Computed values

Cu2CdI4 [I222] by optB86b-vdW -> volume 32.9 Å³ per atom
UAl4 [Cmmm] by DFT (r2SCAN) -> largest atomic moment 2.27 μB, magnetisation 0.00 T, size of the spin polarisation at Fermi level 0.0 %, lead of parallel spins over the best other order -119 meV per magnetic atom